Computed values

## (100)-oriented Al3 Ni1 Ru2 surface (space group Cmmm, #65), 4.1 Å thin film
GGA-PBE results
remark: doubtful: it includes the strain energy of another functional's geometry
surface energy per unit area: 2.27 J m-2

## (100)-oriented N3 Nb2 V1 surface (space group Pmn2_1, #31), 5.8 Å thin film
GGA-PBEsol results
remark: doubtful: it includes the strain energy of another functional's geometry
surface energy per unit area: 3.24 J m-2

## (001)-oriented orthorhombic RhGe surface, 12.9 Å thin film
CHGNet 0.3.0 (machine-learned potential) results
surface energy per unit area: 0.79 J m-2

## (001)-oriented orthorhombic SrCuO2 surface, 8.0 Å thin film
GGA-PBE results
surface energy per unit area: 0.70 J m-2

## (010)-oriented Al1 Co2 Ir1 Ti2 surface (space group Amm2, #38), 7.5 Å thin film
GGA-PBE results
remark: doubtful: it includes the strain energy of another functional's geometry
surface energy per unit area: 2.24 J m-2

## (101)-oriented B2 Ir2 Zn1 surface (space group I4/mmm, #139), 8.6 Å thin film
GGA-PBEsol results
surface energy per unit area: 2.54 J m-2

## (11-20)-oriented Ba1 Cd2 Sb2 surface (space group P-3m1, #164), 7.3 Å thin film
GGA-PBE results
surface energy per unit area: 0.40 J m-2

## (010)-oriented Cu1 Ga1 S1 Se1 surface (space group Cc, #9), 7.7 Å thin film
GGA-PBEsol results
surface energy per unit area: 0.47 J m-2